{"compound": "Ti4ZrN4", "space_group": "I4/m", "method": "DFT (PBEsol)", "density [g/cm³]": 5.766, "mean distance to the nearest neighbour [Å]": 2.060, "lattice constant a [Å]": 6.823, "lattice constant c [Å]": 4.191, "mean distance from the Ti site to its 5 nearest neighbours [Å]": 2.097}
{"compound": "indium monoselenide (InSe)", "space_group": "I4/mmm", "method": "r2SCAN+D3(BJ)", "density [g/cm³]": 6.539, "mean distance to the nearest neighbour [Å]": 2.645, "lattice constant a [Å]": 4.145, "lattice constant c [Å]": 11.46, "shortest distance from In to another atom [Å]": 2.645, "expt.": "InSe (rhombohedral, R3m): density 5.53 g/cm³"}
{"compound": "potassium hexafluorozirconate (K2ZrF6)", "space_group": "P-31m", "method": "r2SCAN meta-GGA", "density [g/cm³]": 2.881, "mean distance to the nearest neighbour [Å]": 2.158, "lattice constant a [Å]": 6.157, "lattice constant c [Å]": 4.976, "mean distance from the K site to its 6 nearest neighbours [Å]": 2.638, "expt.": "K2ZrF6 (C2/c): density 3.48 g/cm³ (298 K)"}
{"compound": "Cd2Zn2SSe2Te", "space_group": "P1", "method": "DFT (PBEsol)", "density [g/cm³]": 5.475, "mean distance to the nearest neighbour [Å]": 2.455, "lattice constant a [Å]": 5.913, "lattice constant b [Å]": 5.925, "lattice constant c [Å]": 7.139, "mean distance from Zn to its 4 nearest neighbours [Å]": 2.463}
{"compound": "Sr4As2HBr", "space_group": "R-3m", "method": "r2SCAN meta-GGA", "density [g/cm³]": 3.977, "mean distance to the nearest neighbour [Å]": 3.087, "lattice constant a [Å]": 4.530, "lattice constant c [Å]": 40.97, "mean distance from the As site to its 6 nearest neighbours [Å]": 3.053}
{"compound": "ZnPd2V", "space_group": "P4/mmm", "method": "DFT (PBEsol)", "density [g/cm³]": 9.994, "mean distance to the nearest neighbour [Å]": 2.661, "lattice constant a [Å]": 2.730, "lattice constant c [Å]": 7.340, "mean distance from the Zn site to its 12 nearest neighbours [Å]": 2.683}
{"compound": "In2S2BrI", "space_group": "Pmm2", "method": "r2SCAN+D3(BJ)", "density [g/cm³]": 4.840, "mean distance to the nearest neighbour [Å]": 2.669, "lattice constant a [Å]": 3.872, "lattice constant b [Å]": 5.289, "lattice constant c [Å]": 8.386, "mean distance from the In site to its 6 nearest neighbours [Å]": 2.689}
{"compound": "Zr2CdN", "space_group": "R-3m", "method": "r2SCAN meta-GGA", "density [g/cm³]": 7.334, "mean distance to the nearest neighbour [Å]": 2.479, "lattice constant a [Å]": 3.306, "lattice constant c [Å]": 22.16, "mean distance from the Cd site to its 12 nearest neighbours [Å]": 3.218}
{"compound": "TiMoN2", "space_group": "I41/amd", "method": "r2SCAN meta-GGA", "density [g/cm³]": 7.298, "mean distance to the nearest neighbour [Å]": 2.101, "lattice constant a [Å]": 4.287, "lattice constant c [Å]": 8.511, "mean distance from the Mo site to its 6 nearest neighbours [Å]": 2.152}
{"compound": "PtV", "space_group": "P2_1/m", "method": "r2SCAN meta-GGA", "density [g/cm³]": 14.57, "mean distance to the nearest neighbour [Å]": 2.664, "lattice constant a [Å]": 2.681, "lattice constant b [Å]": 4.377, "lattice constant c [Å]": 4.778, "β of the conventional cell [°]": 90.00}
{"compound": "Al3Ti2", "space_group": "Fdd2", "method": "r2SCAN meta-GGA", "density [g/cm³]": 3.666, "mean distance to the nearest neighbour [Å]": 2.671, "lattice constant a [Å]": 9.226, "lattice constant b [Å]": 13.15, "lattice constant c [Å]": 5.277, "mean distance from the Ti site to its 13 nearest neighbours [Å]": 2.926}
{"compound": "ZrGaAl", "space_group": "P4/nmm", "method": "r2SCAN meta-GGA", "density [g/cm³]": 5.833, "mean distance to the nearest neighbour [Å]": 2.729, "lattice constant a [Å]": 3.906, "lattice constant c [Å]": 7.014, "mean distance from the Zr site to its 9 nearest neighbours [Å]": 2.918}
{"compound": "Al3GaBAs5", "space_group": "R3m", "method": "r2SCAN meta-GGA", "density [g/cm³]": 4.216, "mean distance to the nearest neighbour [Å]": 2.340, "lattice constant a [Å]": 3.900, "lattice constant c [Å]": 48.09, "mean distance from the Ga site to its 4 nearest neighbours [Å]": 2.422}
{"compound": "SnInAu2Sr", "space_group": "Imm2", "method": "r2SCAN meta-GGA", "density [g/cm³]": 9.491, "mean distance to the nearest neighbour [Å]": 2.858, "lattice constant a [Å]": 4.419, "lattice constant b [Å]": 4.533, "lattice constant c [Å]": 12.49, "mean distance from the In site to its 5 nearest neighbours [Å]": 2.821}
{"compound": "SnCu2MgSeTe3", "space_group": "Cm", "method": "r2SCAN meta-GGA", "density [g/cm³]": 5.348, "mean distance to the nearest neighbour [Å]": 2.535, "lattice constant a [Å]": 8.658, "lattice constant b [Å]": 8.665, "lattice constant c [Å]": 7.427, "β of the conventional cell [°]": 125.3}
{"compound": "PbHf3", "space_group": "Pm-3m", "method": "r2SCAN meta-GGA", "density [g/cm³]": 13.94, "mean distance to the nearest neighbour [Å]": 3.151, "lattice constant a [Å]": 4.456, "mean distance from the Hf site to its 12 nearest neighbours [Å]": 3.151}
{"compound": "Nb3CoMo4", "space_group": "P4/mmm", "method": "r2SCAN meta-GGA", "density [g/cm³]": 9.388, "mean distance to the nearest neighbour [Å]": 2.725, "lattice constant a [Å]": 3.204, "lattice constant c [Å]": 12.43, "mean distance from the Co site to its 8 nearest neighbours [Å]": 2.653}
{"compound": "LaSiGe", "space_group": "P6/mmm", "method": "r2SCAN meta-GGA", "density [g/cm³]": 5.764, "mean distance to the nearest neighbour [Å]": 2.730, "lattice constant a [Å]": 4.280, "lattice constant c [Å]": 8.704, "mean distance from the Si site to its 3 nearest neighbours [Å]": 2.471}
{"compound": "Hg2CsRbAs2", "space_group": "P-3m1", "method": "r2SCAN meta-GGA", "density [g/cm³]": 6.305, "mean distance to the nearest neighbour [Å]": 3.044, "lattice constant a [Å]": 4.594, "lattice constant c [Å]": 11.09, "mean distance from the Hg site to its 3 nearest neighbours [Å]": 2.652}
{"compound": "RhAl", "space_group": "Cmmm", "method": "r2SCAN meta-GGA", "density [g/cm³]": 8.169, "mean distance to the nearest neighbour [Å]": 2.578, "lattice constant a [Å]": 4.209, "lattice constant b [Å]": 4.210, "lattice constant c [Å]": 2.980, "mean distance from the Rh site to its 11 nearest neighbours [Å]": 2.687, "expt.": "RhAl (Pm-3m): density 8.1 g/cm³ (X-ray)"}
{"compound": "VAgMgO4", "space_group": "I-4", "method": "r2SCAN meta-GGA", "density [g/cm³]": 3.830, "mean distance to the nearest neighbour [Å]": 1.840, "lattice constant a [Å]": 4.925, "lattice constant c [Å]": 8.833, "mean distance from the Mg site to its 4 nearest neighbours [Å]": 1.941}
{"compound": "RuSn", "space_group": "Pm-3m", "method": "r2SCAN meta-GGA", "density [g/cm³]": 11.06, "mean distance to the nearest neighbour [Å]": 2.778, "lattice constant a [Å]": 3.208, "mean distance from the Sn site to its 8 nearest neighbours [Å]": 2.778}
{"compound": "AgScTe2", "space_group": "R3m", "method": "HSE06+D3", "density [g/cm³]": 5.902, "mean distance to the nearest neighbour [Å]": 2.781, "lattice constant a [Å]": 4.220, "lattice constant c [Å]": 22.33, "shortest distance from Ag to another atom [Å]": 2.692}
{"compound": "cadmium telluride (CdTe)", "system": "+1.6% uniaxial strain along [110]", "method": "HSE06 hybrid DFT", "density [g/cm³]": 5.609, "mean distance to the nearest neighbour [Å]": 2.843, "shortest distance from Te to its first shell of neighbours [Å]": 2.843, "longest distance from Te to its first shell of neighbours [Å]": 2.852, "mean transverse strain [%]": -0.525, "expt.": "unstrained CdTe (F-43m): density 5.849 g/cm³"}